Within r2SCAN meta-GGA, La$_6$Sn$_3$O$_2$ (space group I4/mmm) is found to have a root-mean-square Fermi velocity of 0.32 ×10⁶ m/s, an electron–phonon coupling-weighted log-average phonon energy ħω_log of 13 meV, an Allen–Dynes root-mean-square phonon frequency ω$_2$ of 18 meV, a λ⟨ω²⟩ of 120 meV², a phonon energy ħω where cumulative λ(ω) reaches λ/2 of 12 meV and a ħω_max of 40 meV. Within r2SCAN meta-GGA, NiPt$_3$Si$_4$ (space group P2$_1$/m) is found to have a root-mean-square Fermi velocity of 0.66 ×10⁶ m/s, an electron–phonon coupling-weighted log-average phonon energy ħω_log of 15 meV, an Allen–Dynes root-mean-square phonon frequency ω$_2$ of 22 meV, a λ⟨ω²⟩ of 170 meV², a phonon energy ħω where cumulative λ(ω) reaches λ/2 of 13 meV and a ħω_max of 55 meV.